| Compound | System | Theory | Remark | ¹⁷O NMR quadrupolar coupling parameter C_Q [MHz] | ηQ |
|---|---|---|---|---|---|
| amorphous InGaZnO4 generated with a cooling rate of 270 K/ps | O atom (neighbours Zn at 1.92 Å (which has 4 O), Zn at 2.08 Å (4 O), In at 2.16 Å (5 O), In at 2.28 Å (5 O); 3.24 Å from the defect) at an O vacancy (charge +2; the missing O was bonded to 1 In, 1 Ga and 1 Zn; nearest metals In at 2.6 Å, Zn at 2.7 Å, Zn at 2.8 Å, Ga at 2.9 Å and In at 3.1 Å) | HSE06 on r2SCAN geometries | such values missed their lab check; a learned potential made the glass; includes a lasting rearrangement of the glass; the sign means little, as η is near 1 | 2.45 | 0.94 |